At the r2SCAN with hybrid band edges level, a-Ti0.6La0.4O1.31N0.33 on a 4H-SiC substrate (remark: a learned potential made the glass; this method failed a lab check: barrier for electrons) shows an electron barrier from the semiconductor into the insulator of -0.363 eV.
At the r2SCAN with HSE06 band edges level, Ga2AsP(001) with an YPt2 overlayer (remark: this method failed its lab check) shows an n-type SBH of 0.94 eV and a p-type SBH of 0.87 eV.
According to r2SCAN with HSE06 band edges, CdS(000-1) with a MoSi2 overlayer (remark: this method failed a lab check: a barrier's change between two contacts on one III–V crystal; this method failed a lab check: a barrier's change between two nitrides or other such compounds on Si or Ge) has an n-type SBH of 0.00 eV and a p-type SBH of 2.16 eV.
At the r2SCAN with HSE06 band edges level, Si(100) with a LaRh3 overlayer (remark: this method failed its lab check) shows an n-type SBH of 0.57 eV and a p-type SBH of 0.55 eV.